Calculated properties

PET-OMat-S+D3(BJ) (machine-learned potential) run on AlB5N6 (space group P3m1, trigonal), uniaxial strain ε = +2% along [1-100] finished: E_strained − E_unstrained = 5.666 meV/atom, applied uniaxial stress (σ > 0 for tension) = 13.52 GPa
DFT-PBEsol run on MgZn4O5 (space group Imm2, orthorhombic), uniaxial ε_[010] = +2.4%, ε⊥ = 0 finished: E_strained − E_unstrained = 4.156 meV/atom, applied uniaxial stress (σ > 0 for tension) = 4.943 GPa
MACE-MPA-0+D3(BJ) (machine-learned potential) run on AgLiCl2 (space group R-3m, rhombohedral), uniaxial ε_[0001] = +1%, ε⊥ = 0 finished: E_strained − E_unstrained = 0.389 meV/atom, applied uniaxial stress (σ > 0 for tension) = 0.662 GPa
PET-OMat-S (machine-learned potential) run on Mn3CuAu2Sn2 (space group Amm2, orthorhombic), uniaxial strain ε = -1% along [100] finished: E_strained − E_unstrained = 0.480 meV/atom, applied uniaxial stress (σ > 0 for tension) = -0.899 GPa
DFT-PBE run on sanmartinite (zinc tungstate), (001) biaxial strain, ε∥ = +1%, ε⊥ = 0 finished: E_strained − E_unstrained = 1.598 meV/atom, avg. in-plane stress (+ = tension) = 2.554 GPa
SevenNet-l3i5 (machine-learned potential) run on NbMo2Se4 (space group C2/m, monoclinic), uniaxial strain ε = +3% along [001] finished: E_strained − E_unstrained = 1.033 meV/atom, applied uniaxial stress (σ > 0 for tension) = 0.486 GPa
Tersoff (force field) run on Ge3Si5 (space group Amm2), -2% biaxial strain in the (100) plane finished: E_strained − E_unstrained = 10.50 meV/atom, avg. in-plane stress (+ = tension) = -4.131 GPa
DFT-PBE run on Ca3PbF8 (space group Cmmm, orthorhombic), biaxially strained by +3% in the (001) plane finished: E_strained − E_unstrained = 8.329 meV/atom, avg. in-plane stress (+ = tension) = 3.080 GPa